First-principles data

TiPdCoGa (space group F-43m, No. 216) by PBEsol → magnetic moment 0.13 μB/atom
FeB (space group Cmcm), +2.4% biaxial strain in the (001) plane by r2SCAN+rVV10 → calculated band-gap energy 0.00 eV [lab value: unstrained FeB (Pnma): band gap 0 eV (a metal, no gap)]
Cd2GeSiN4 (space group I-4, No. 82) by optB88-vdW → E_form -0.50 eV/atom
SrIn3 (space group R-3m) by r2SCAN → density of electronic states g(E) within roughly 0.2 eV on either side of the Fermi level 0.330 states/eV per atom, average Fermi velocity 7.687 10⁵ m/s, orientationally averaged unscreened plasma frequency 4.359 eV, intraband plasma frequency ωp (E ∥ ab) 4.459 eV, ωp ∥ c 4.151 eV, bulk resistivity × MFP, directional mean 22.61 10⁻¹⁶ Ω m²
ZnBi2SnO6 (space group R3) by revPBE0 → calculated band-gap energy 5.03 eV
MgHg2ZnS4 (space group I-42m, No. 121) by PBEsol0+SOC → calculated lowest direct band-gap energy E_dir 2.473 eV
Ga3AlN2P2 (space group P3m1, No. 156), on the lattice of Ga3AlN2As2 by HSE06 → calculated band-gap energy 0.00 eV
LaAuNiZn (space group R3m) by r2SCAN → ρ0λ within the basal plane 11.44 10⁻¹⁶ Ω m², ρλ along the c-axis 18.95 10⁻¹⁶ Ω m²
epsilon-Ti2N (space group P42/mnm) by r2SCAN (remark: without LO-TO splitting) → top zone-centre optical mode 643 1/cm
HgZn4S3Te2 (space group Imm2, No. 44) by Stillinger-Weber (force field) (remark: without LO-TO splitting) → top zone-centre optical mode 438 1/cm
Ta4Mo (space group I4/m) by EAM (force field) → bulk modulus B 205 GPa
Hf3Sc2Zn (space group P4/mmm) by vdW-DF3-opt2 → density of electronic states g(E) within roughly 0.2 eV on either side of the Fermi level 1.117 states/eV per atom
Ag4Cd2Si2SeS7 (space group Pm, No. 6) by MS-PBEl (remark: doubtful: it includes the strain energy of another functional's geometry) → mixing energy relative to Ag2CdSiS4 and Ag2CdSiSe4 in the Pmn21 structure 3.613 meV atom⁻¹
CaMoN2 (space group P63/mmc, No. 194) by GW (G0W0@r2SCAN) → calculated lowest direct band-gap energy E_dir 1.650 eV
MgSnBr6 (space group R-3, No. 148), +1.5% biaxial strain in the (0001) plane by HISS+SOC → calculated lowest direct band-gap energy E_dir 2.699 eV, strain energy 1.348 meV atom⁻¹, avg. in-plane stress (+ = tension) 0.484 GPa
Y2S2Se (space group Immm, No. 71), +2.25% shear strain between [010] and [100] by PET-OMAD-S (machine-learned potential) → lowest q = 0 optical phonon frequency ν_opt (minus sign if imaginary) 56.24 1/cm
Sc2InN3 (space group I4/mmm, No. 139) by mBJ → calculated lowest direct band-gap energy E_dir 1.571 eV
BaSr2MgO (space group P4/mmm) by SevenNet-0 (machine-learned potential) → cell volume per atom 31.6 Å³ per atom
ZrSe2 (space group R-3m, No. 166), at 1 GPa by r2SCAN+rVV10 → cell volume per atom 25.6 Å³ per atom
CaPtBN (space group P4/nmm) by PBEsol → E_form -1.06 eV/atom
AlSiP (space group R3m), +0.75% biaxial strain in the (11-20) plane by LDA → cell volume per atom 20.4 Å³ per atom
Ti4PdInC2 (space group P-6m2, No. 187), on the lattice of Ti4CuInC2 by PBEsol → density of electronic states g(E) within roughly 0.2 eV on either side of the Fermi level 0.693 states/eV per atom
KLi2SeCl (space group I4mm) by PBEsol (remark: doubtful) → directionally averaged hole effective mass (harmonic mean) 1.354 m0
LaAgSi (space group I41md, No. 109), +2.4% biaxial strain in the (001) plane, other dimensions held by r2SCAN → ⟨dNN⟩ 2.815 angstrom, shortest La–neighbor distance in the first coordination shell 3.352 angstrom, first-shell La bond distance (max.) 3.394 angstrom
CaAg2La (space group Fm-3m, No. 225), on the lattice of CaMg2La by PBEsol → ⟨dNN⟩ 3.394 angstrom, average distance from the Ag site to its 8 nearest neighbors 3.394 angstrom
ordered Sn0.2Si0.8C (space group I-4, No. 82) by PBEsol → directionally averaged hole effective mass (harmonic mean) 0.477 m0, Hill-averaged shear modulus GH 159.9 GPa, Young's modulus E in the Hill approximation 379.6 GPa, c11 382.3 GPa, c12 93.12 GPa
TiSeTe (space group P-3m1), on the lattice of HfSeTe by HSE06+D3(BJ) (remark: doubtful) → density of electronic states g(E) within roughly 0.2 eV on either side of the Fermi level 0.274 states/eV per atom
GaAl5N5P (space group P3m1), +2% biaxial strain in the (0001) plane by r2SCAN → cell volume per atom 12.1 Å³ per atom
CsRb2BiF6 (space group R3, No. 146) by r2SCAN+D3(BJ)-ATM → E_form -2.85 eV/atom
HfV4Se10 (space group P-3m1) by N12 (remark: doubtful: it includes the strain energy of another functional's geometry) → E_form -0.71 eV/atom
Cd2Zn3S2Se3 (space group Imm2), +0.5% biaxial strain in the (001) plane by PBEsol (remark: doubtful) → εs 10.5
NiCu2Sn2 (space group P-6m2) by PBEsol (remark: without LO-TO splitting) → top zone-centre optical mode 249 1/cm